DFT results

When GaSc2BBi4 (P3m1) (on the lattice of GaAl2BBi4) is calculated with revPBE, the calculated band gap is 0.00 eV.
When GeSi3 (Pm) (-1.5% biaxial strain in the (001) plane) is calculated with DFT-PBE, the hole mass (harmonic mean over directions) is 0.187 m_e, the energy relative to the unstrained cell is 6.113 meV/atom and the mean in-plane stress, positive in tension is -3.123 GPa.
When ordered SnS₁.₆Se₀.₄ (P3̄m1) (P-3m1 order with 20% unlike pairs) is calculated with PBE+D3(BJ), the formation energy is -0.51 eV per atom.
When ordered AlSb₀.₂₅P₀.₇₅ (P4̄3m) (+2% uniaxial strain along [001], other dimensions held) is calculated with DFT-PBEsol (remark: without LO-TO splitting), the highest zone-center phonon is 395 cm⁻¹.